formula	system	theory	remark	result
wurtzite CoO(0001) with 5.7 bridging OH per nm² (a model of cobalt's native oxide)	reaction Ru(cymene)(chd) → Ru(cymene)* + chd (Ru(cymene)(chd) = (1,3-cyclohexadiene)(p-cymene)ruthenium), 1.40 nm² cell, gas at 10 Pa	transition-state theory on rev-vdW-DF2//r²SCAN+rVV10	this method missed its lab check on sticking probabilities; a higher saddle may lie on the way; a lower path may exist; the saddle covers only part of the step; this method nearly closes the oxide's gap; with estimated vibrations	base-10 logarithm of the unimolecular rate constant from the adsorbed state in s⁻¹ at 250 °C -3.3
amorphous HfO2 surface with an OH density of 6.7 nm⁻²	reaction CoCp(CO)2 → Co(CO)2* + C5H5* (CoCp(CO)2 = dicarbonyl(cyclopentadienyl)cobalt), 1.19 nm² cell, gas at 10 Pa	transition-state theory on optB88-vdW//r²SCAN+rVV10	r2SCAN+rVV10 missed its lab check on sticking probabilities; a lower path may exist; one patch of a glass that a learned potential made; the product can fall back, so it assumes a further step that takes 1 s; the saddle may be that of another motion; with estimated vibrations	log10 of the net rate per site in s⁻¹ at 150 °C, ignoring competing reactions -19.2; log10 of the net rate per site in s⁻¹ at 250 °C, ignoring competing reactions -18.2; log10 of the net rate per site in s⁻¹ at 350 °C, ignoring competing reactions -17.4; log10 of the net rate per site in s⁻¹ at 450 °C, ignoring competing reactions -16.9
bare C54-TiSi2(001)	reaction Hf(NMe2)4 → C8H23HfN4* + H* (by C-H scission; Hf(NMe2)4 = tetrakis(dimethylamido)hafnium) at a full inhibitor layer of bis(dimethylamino)dimethylsilane (bound by SiMe2(NMe2)2 → SiC4H12N* + C2H6N*; 1.3 per nm²), 1.57 nm² cell, gas at 10 Pa	transition-state theory on optB88-vdW//r²SCAN+rVV10	not checked against measurements; a product has no bond to the surface, and might desorb; the slab has a lower form; with estimated vibrations	log10 of the reverse rate constant in s⁻¹ at 250 °C 12.3
Si0.5Ge0.5(100)-(2×1), with one H on each dimer atom	reaction MoCl5 → MoCl5* (in which the surface's Si-Ge bond parts), 1.22 nm² cell, gas at 10 Pa	transition-state theory on optB88-vdW//r²SCAN+rVV10	r2SCAN+rVV10 missed its lab check on sticking probabilities; a structure isn't fully relaxed; one random arrangement of the alloy; other bonds change too; the product can fall back, so it assumes a further step that takes 1 s; with estimated vibrations	log10 of the net rate per site in s⁻¹ at 150 °C, ignoring competing reactions -8.5; log10 of the net rate per site in s⁻¹ at 250 °C, ignoring competing reactions -9.4; log10 of the net rate per site in s⁻¹ at 350 °C, ignoring competing reactions -10.0; log10 of the net rate per site in s⁻¹ at 450 °C, ignoring competing reactions -10.5
bare TiN(100)	reaction Ru(EtCp)(NC4H4) → C11H12NRu* + H* (by C-H scission, on the surface's metal atoms; Ru(EtCp)(NC4H4) = (ethylcyclopentadienyl)(pyrrolyl)ruthenium) at a full inhibitor layer of acetylacetone (enol) (bound by Hacac → C5H7O2* + ½ H2; 3.4 per nm²), 1.78 nm² cell, gas at 10 Pa	transition-state theory on r²SCAN+rVV10	not checked against measurements; from a constrained structure, not a true saddle; its electronic state is in doubt; the final products' energy is unknown; with estimated vibrations	log10 of the net rate per site in s⁻¹ at 150 °C, ignoring competing reactions -50.0; log10 of the net rate per site in s⁻¹ at 250 °C, ignoring competing reactions -40.7; log10 of the net rate per site in s⁻¹ at 350 °C, ignoring competing reactions -34.3
Cu2O(100) with 5.6 bridging OH per nm² (a model of copper's native oxide), carrying the product of CoCp(CO)2 → C7H4CoO2* + H* (by C-H scission)	reaction Co(CO)2(C5H4)* + H2 → Co(CO)(C5H4)(H2)* + CO (with the co-reactant's H-H bond parted), 1.43 nm² cell, gas at 10 Pa	transition-state theory on optB88-vdW//r²SCAN+rVV10	not checked against measurements; a higher saddle may lie on the way; a spin crossing wasn't calculated; an approximate top, which may be no true saddle; its electronic state is in doubt; the precursor's own reaction is doubtful; with estimated vibrations	activation energy for reaction out of the adsorbed state from the Arrhenius equation at 250 °C 2.13 eV; base-10 logarithm of the unimolecular rate constant from the adsorbed state in s⁻¹ at 250 °C -8.4; log10 of the reverse rate constant in s⁻¹ at 250 °C 0.7; base-10 logarithm of the reactive sticking coefficient, 250 °C -21.4
bare Mo(110)	reaction InCp → In* + C5H5* (InCp = (cyclopentadienyl)indium) at a full inhibitor layer of butanethiol (bound by BuSH → C4H9S* + ½ H2; 5.9 per nm²), 1.54 nm² cell, gas at 10 Pa	transition-state theory on rev-vdW-DF2//r²SCAN+rVV10	not checked against measurements; a higher saddle may lie on the way; from a constrained structure, not a true saddle; other bonds change too; the inhibitors move aside, over an unknown barrier; the top may be a constrained point on the way into the layer; with estimated vibrations	base-10 logarithm of the unimolecular rate constant from the adsorbed state in s⁻¹ at 250 °C -11.2
amorphous Ta2O5 with 4.7 OH per nm²	MoCl5 adsorbed on a full inhibitor layer of ethanol (bound by EtOH + OH* → C2H5O* + H2O; 4.7 per nm²), less one molecule per cell,, 1.27 nm² cell, gas at 10 Pa	transition-state theory on HSE06-D3(BJ)//r²SCAN+rVV10	not checked against measurements; it binds more strongly between the inhibitors; one patch of a glass that a learned potential made; rates may be too high at low temperature; the slab has a lower form; with estimated vibrations	log₁₀ of the equilibrium fractional surface coverage of the undissociated molecule at 400 °C, reactions excluded -3.2
amorphous Al2O3 surface with an OH density of 7.2 nm⁻²	reaction Mo(CO)6 → Mo(CO)5* + CO at a full inhibitor layer of trimethoxy(phenyl)silane (bound by SiPh(OMe)3 + H* → SiC8H11O2* + CH4O; 1.8 per nm²), 1.11 nm² cell, gas at 10 Pa	transition-state theory on optB88-vdW//r²SCAN+rVV10	not checked against measurements; one patch of a glass that a learned potential made; the slab has a lower form; with estimated vibrations	base-10 logarithm of the unimolecular rate constant from the adsorbed state in s⁻¹ at 250 °C -4.8
clean (110) surface of RuO2	reaction HfCl4 → HfCl3* + Cl*, 1.18 nm² cell	RPBE//r²SCAN+rVV10	not checked against measurements; its electronic state is in doubt; r2SCAN+rVV10's magnetism here may be an artefact	ΔE_rxn (separated reactants → adsorbed products) -1.82 eV
bare W(110) surface	reaction C11H19O2* + H2 → Hthd + H* at a full inhibitor layer of 2,2,6,6-tetramethyl-3,5-heptanedione (enol) (bound by Hthd → C11H19O2* + ½ H2; 1.3 per nm²), 1.48 nm² cell, gas at 10 Pa	transition-state theory on rev-vdW-DF2//r²SCAN+rVV10	r2SCAN+rVV10 missed its lab check on layers' densities and losses	activation energy for reaction out of the adsorbed state from the Arrhenius equation at 250 °C 0.54 eV; base-10 logarithm of the unimolecular rate constant from the adsorbed state in s⁻¹ at 250 °C 4.5; log10 of the reverse rate constant in s⁻¹ at 250 °C 10.9; Arrhenius desorption energy E_des of the gaseous product, T = 250 °C 2.41 eV; lg(k_des/s⁻¹) for gaseous product desorption, T = 250 °C -2.9; base-10 logarithm of the reactive sticking coefficient, 250 °C -21.5
bare Cu(111) surface	reaction Si2Cl6 → Si2Cl5* + Cl* at a full inhibitor layer of aniline (bound by aniline → C6H6N* + ½ H2; 5.4 per nm²), 1.48 nm² cell	optB88-vdW//r²SCAN+rVV10	not checked against measurements; a surface atom is drawn up, over an unknown barrier; from a constrained structure, not a true saddle; its electronic state is in doubt	energy of the transition state with respect to the separated reactants 3.27 eV; E_a from the adsorbed state 3.78 eV; E_TS(inhibited) − E_TS(uninhibited), each at its best site 3.14 eV
hydroxylated rutile SnO2(110), with 4.7 terminal OH and 4.7 bridging OH per nm²	bis(cyclopentadienyl)ruthenium adsorbed, 1.29 nm² cell	transition-state theory on optB88-vdW//r²SCAN+rVV10	not checked against measurements; an electron probably moves on adsorption; sensitive to the slab's thickness	E_a(molecular desorption, 250 °C) in the Arrhenius rate law 0.74 eV; lg(k_des/s⁻¹), molecular desorption, T = 150 °C 7.6; lg(k_des/s⁻¹), molecular desorption, T = 250 °C 9.3; lg(k_des/s⁻¹), molecular desorption, T = 350 °C 10.4; lg(k_des/s⁻¹), molecular desorption, T = 450 °C 11.2
methyl-functionalized amorphous SiO2 (model of SiOCH) with 2.8 Si-CH3/nm² and 1.4 OH/nm²	bis(1-dimethylamino-2-propoxo)nickel adsorbed on a full inhibitor layer of (dimethylamino)trimethylsilane (bound by SiMe3(NMe2) + H* → SiC3H9* + C2H7N; 0.7 per nm²), 1.45 nm² cell, gas at 10 Pa	transition-state theory on HSE06-D3(BJ)//r²SCAN+rVV10	not checked against measurements; one patch of a glass that a learned potential made; the slab may have a lower form; with estimated vibrations	log₁₀ of the equilibrium fractional surface coverage of the undissociated molecule at 250 °C, reactions excluded -6.6
bare TaN(100), cubic phase, distorted	reaction Ru(EtCp)2 → C14H17Ru* + H* (by C-H scission, on the surface's metal atoms; Ru(EtCp)2 = bis(ethylcyclopentadienyl)ruthenium), 1.54 nm² cell	rev-vdW-DF2//r²SCAN+rVV10	r2SCAN+rVV10 missed its lab check on barriers; a higher saddle may lie on the way; a structure isn't fully relaxed; its electronic state is in doubt; the ideal slab's distortion is peculiar to this cell	E_a from the adsorbed state 1.08 eV; energy of the transition state with respect to the separated reactants 0.18 eV
2×1 reconstruction of Si(100) with one OH and one H coadsorbed on each dimer and OH at the same end of every dimer in a row	bis(cyclopentadienyl)ruthenium adsorbed, 1.18 nm² cell, gas at 10 Pa	transition-state theory on r²SCAN+rVV10	not checked against measurements	log₁₀ of the equilibrium fractional surface coverage of the undissociated molecule at 250 °C, reactions excluded -5.2
Si(100)-(2×1), with one NH2 and one H on each dimer, and every NH2 on the same side of the row versus methylated amorphous SiO2 (a model of SiOCH), with 2.8 Si-CH3 and 1.4 OH per nm²	initial uptake of tricarbonyl(2,3-dimethylbutadiene)ruthenium with no inhibitor, precursor at 10 Pa	transition-state theory on HSE06-D3(BJ)//r²SCAN+rVV10 (no better than guessing on published processes)	r2SCAN+rVV10 missed its lab check on sticking probabilities; first steps on ideal surfaces, not a film's selectivity; one patch of a glass that a learned potential made; the slab may have a lower form; this approach missed its lab check on selectivity; uptake on SiOCH may be too low	decadic logarithm of the uptake rate on nitrided Si divided by that on SiOCH at 150 °C -3.1
β-Si3N4(0001) with 6.0 OH and 6.0 NH per nm², carrying the product of Ru(chd)(CO)3 → Ru(chd)(CO)2* + CO	reaction Ru(chd)(CO)2* + H2 → RuH(CO)2(chd·H)* (and then RuC8H10O2 leaves to the gas), 1.50 nm² cell, gas at 10 Pa	transition-state theory on ωB97M-V//r²SCAN+rVV10	not checked against measurements; a higher saddle may lie on the way; a lower path may exist; an unconfirmed saddle; the adsorbed and transition states count from slightly different forms of the surface; the reference surface relaxed to a lower form; the saddle may be that of another motion; the slab has a lower form; with estimated vibrations	base-10 logarithm of the unimolecular rate constant from the adsorbed state in s⁻¹ at 250 °C 1.8
bare Ru(0001) surface	reaction Ru(tmm)(CO)3 → C7H5O3Ru* + H* (by C-H scission; Ru(tmm)(CO)3 = tricarbonyl(trimethylenemethane)ruthenium) at a full inhibitor layer of diethyl sulfide (bound by Et2S → C2H5S* + C2H5*; 2.5 per nm²), 1.57 nm² cell, gas at 10 Pa	transition-state theory on r²SCAN+rVV10	not checked against measurements; from a constrained structure, not a true saddle; the inhibitors move aside, over an unknown barrier; the top may be a constrained point on the way into the layer; with estimated vibrations	log10 of the net rate per site in s⁻¹ at 150 °C, ignoring competing reactions -5.5; log10 of the net rate per site in s⁻¹ at 250 °C, ignoring competing reactions -4.6; log10 of the net rate per site in s⁻¹ at 350 °C, ignoring competing reactions -4.0
amorphous Si2N2O with 1.7 NH2, 3.4 OH and 3.4 NH per nm²	bis(cyclopentadienyl)ruthenium adsorbed, 1.18 nm² cell	transition-state theory on optB88-vdW//r²SCAN+rVV10	not checked against measurements; one patch of a glass that a learned potential made; the slab has a lower form	E_a(molecular desorption, 250 °C) in the Arrhenius rate law 0.78 eV; lg(k_des/s⁻¹), molecular desorption, T = 150 °C 7.3; lg(k_des/s⁻¹), molecular desorption, T = 250 °C 9.1; lg(k_des/s⁻¹), molecular desorption, T = 350 °C 10.2; lg(k_des/s⁻¹), molecular desorption, T = 450 °C 11.1
amorphous TiO2 with 4.1 OH per nm², carrying the product of O-H* + RuCp2 → O-Ru(C5H5)* + CpH	H2 adsorbed, 1.46 nm² cell	transition-state theory on HSE06-D3(BJ)//r²SCAN+rVV10	not checked against measurements; includes a rearrangement of the surface; one patch of a glass that a learned potential made	E_a(molecular desorption, 250 °C) in the Arrhenius rate law 0.30 eV; lg(k_des/s⁻¹), molecular desorption, T = 150 °C 11.9; lg(k_des/s⁻¹), molecular desorption, T = 250 °C 12.5; lg(k_des/s⁻¹), molecular desorption, T = 350 °C 13.0
bare Co(0001) surface	reaction [C4H9O3P]H* + MoCl5 → [C4H9O3P]MoCl4* + HCl at a full inhibitor layer of butylphosphonic acid (bound by BuPO3H2 → PC4H10O3* + ½ H2; 5.4 per nm²), 1.47 nm² cell	optB88-vdW//r²SCAN+rVV10	not checked against measurements; from a constrained structure, not a true saddle; the adsorbed precursor is ionized, so this holds only at about one per cell	E_a from the adsorbed state 5.28 eV
amorphous MoO3 with 4.1 OH per nm² (a model of molybdenum's native oxide)	reaction Ru(tmm)(CO)3 → Ru(tmm)(CO)2* + CO (Ru(tmm)(CO)3 = tricarbonyl(trimethylenemethane)ruthenium) at a full inhibitor layer of 3-hexyne (bound by hexyne + H* → C6H11*; 2.7 per nm²), 1.46 nm² cell, gas at 10 Pa	transition-state theory on r²SCAN+rVV10	not checked against measurements; an unconfirmed saddle; one patch of a glass that a learned potential made; with estimated vibrations	log10 of the net rate per site in s⁻¹ at 250 °C, ignoring competing reactions -13.8; log10 of the net rate per site in s⁻¹ at 350 °C, ignoring competing reactions -11.5
clean NiSi(010) (Pnma setting, b the shortest axis)	Mo(CO)6 adsorbed, 1.13 nm² cell, gas at 10 Pa	transition-state theory on optB88-vdW//r²SCAN+rVV10	not checked against measurements; the slab has a lower form	log₁₀ of the equilibrium fractional surface coverage of the undissociated molecule at 250 °C, reactions excluded -5.6